Calculations on one impact of a neutral 6.8 eV Xe atom on clean Pt(111) surface (incident at 30° from the normal, on a line that passes 0.41 Å from Pt at the top and 0.81 Å from Pt 2.3 Å below the top, slab at 0 K, depths below the host's highest atom, negative above it) with r2SCAN molecular dynamics (remark: one trajectory, not a mean) yield a projectile depth at 129.6 fs of -2.03 angstrom, a projectile depth at 171.6 fs of -2.62 angstrom, a projectile depth at 207.6 fs of -3.18 angstrom, a projectile depth at 243.6 fs of -3.74 angstrom and a projectile depth at 279.6 fs of -4.30 angstrom. With r2SCAN molecular dynamics, we obtain for one impact of a neutral 50 eV Ar atom on Si(100)-(2×1), with one Cl on each dimer atom (incident along the normal, on a line that passes 1.91 Å from Si 1.2 Å below the top and 0.14 Å from Si 2.5 Å below the top, slab at 0 K, at the moment of the greatest force on the projectile) (remark: the slab is thin for this impact; one trajectory, not a mean) a vertical distance of the projectile below the host's top atom (negative above it) of 1.28 angstrom. Calculations on one impact of a neutral 25 eV Ar atom on NH2- and NH-terminated a-Si3N4 (rearranged structure) (incident along the normal, aimed at a point 0.1 Å from the highest Si atom, on a line that passes 0.60 Å from H 0.7 Å above the top and 0.66 Å from N at the top, slab at 0 K, depths below the host's highest atom, negative above it) with r2SCAN molecular dynamics (remark: one trajectory, not a mean; a learned potential made the glass) yield a projectile depth at 36.8 fs of -0.54 angstrom, a projectile depth at 50.7 fs of 0.01 angstrom, a projectile depth at 80.8 fs of 0.23 angstrom, a projectile depth at 108.7 fs of -0.01 angstrom, a projectile depth at 153.9 fs of -0.64 angstrom and a projectile depth at 174.7 fs of -0.98 angstrom. Calculations on one impact of a neutral 30 eV Ar atom on graphite(0001) surface (incident along the normal, aimed at a point 0.1 Å from the middle of the widest gap between the top atoms, on a line that passes 1.32 Å from C at the top and 1.36 Å from C at the top, slab at 0 K, depths below the host's highest atom, negative above it) with r2SCAN molecular dynamics (remark: one trajectory, not a mean) yield a projectile depth at 1.1 fs of -3.17 angstrom, a projectile depth at 6.5 fs of -2.52 angstrom, a projectile depth at 12 fs of -1.87 angstrom, a projectile depth at 18.4 fs of -1.24 angstrom, a projectile depth at 20 fs of -1.12 angstrom and a projectile depth at 43.9 fs of -1.00 angstrom. With r2SCAN molecular dynamics, we obtain for one impact of a neutral 50 eV Ar atom on fluorinated monoclinic HfO2(-111), with 18.3 F per nm² (incident along the normal, aimed at a point 0.1 Å from the middle of the widest gap between the top atoms, on a line that passes 1.73 Å from F 1.0 Å above the top and 1.85 Å from F 0.3 Å above the top, slab at 0 K, depths below the host's highest atom, negative above it) (remark: one trajectory, not a mean) a projectile depth at 25.2 fs of -0.78 angstrom, a projectile depth at 31.8 fs of -1.12 angstrom, a projectile depth at 38.7 fs of -1.58 angstrom, a projectile depth at 46.1 fs of -2.13 angstrom, a projectile depth at 61.5 fs of -3.32 angstrom and a projectile depth at 69.3 fs of -3.93 angstrom. Calculations on one impact of a neutral 25 eV Ar atom on clean W(110) surface (incident along the normal, on a line that passes 1.57 Å from W at the top and 1.69 Å from W at the top, slab at 0 K, depths below the host's highest atom, negative above it) with r2SCAN molecular dynamics (remark: one trajectory, not a mean) yield a projectile depth at 1.2 fs of -3.97 angstrom, a projectile depth at 7.1 fs of -3.32 angstrom, a projectile depth at 13 fs of -2.67 angstrom, a projectile depth at 19.1 fs of -2.02 angstrom, a projectile depth at 25.4 fs of -1.38 angstrom and a projectile depth at 33 fs of -0.75 angstrom. Calculations on one impact of a neutral 25 eV Ar atom on rearranged form of amorphous SiO2 with F (incident along the normal, on a line that passes 0.56 Å from F 1.4 Å below the top and 0.92 Å from Si 2.3 Å below the top, slab at 0 K, depths below the host's highest atom, negative above it) with r2SCAN molecular dynamics (remark: one trajectory, not a mean; a learned potential made the glass) yield a projectile depth at 1.2 fs of -1.81 angstrom, a projectile depth at 7.1 fs of -1.16 angstrom, a projectile depth at 13.1 fs of -0.52 angstrom, a projectile depth at 19.8 fs of 0.12 angstrom, a projectile depth at 30.8 fs of 0.70 angstrom and a projectile depth at 48 fs of 1.15 angstrom. With r2SCAN molecular dynamics, we obtain for one impact of a neutral 25 eV Ar atom on clean Mo(110) surface (incident along the normal, on a line that passes 1.56 Å from Mo at the top and 1.68 Å from Mo at the top, slab at 0 K, depths below the host's highest atom, negative above it) (remark: one trajectory, not a mean) a projectile depth at 49.7 fs of -0.09 angstrom, a projectile depth at 118.2 fs of -1.04 angstrom, a projectile depth at 139.9 fs of -1.70 angstrom, a projectile depth at 160.2 fs of -2.35 angstrom and a projectile depth at 199.8 fs of -3.65 angstrom. With r2SCAN molecular dynamics, we obtain for one impact of a neutral 35 eV Ar atom on single-layer MoS2 nanosheet (incident along the normal, aimed at a point 0.1 Å from the middle of the widest gap between the top atoms, on a line that passes 1.73 Å from S at the top and 1.87 Å from S at the top, slab at 0 K, depths below the host's highest atom, negative above it) (remark: one trajectory, not a mean) a projectile depth at 37.4 fs of 0.59 angstrom, a projectile depth at 70.7 fs of 1.88 angstrom, a projectile depth at 159.7 fs of 3.39 angstrom, a projectile depth at 198 fs of 5.36 angstrom and a projectile depth at 217.9 fs of 6.65 angstrom.